First-principles data

compound; space group; method; net moment [μB per atom]
CaSeO2; P3; optB86b-vdW; 0.0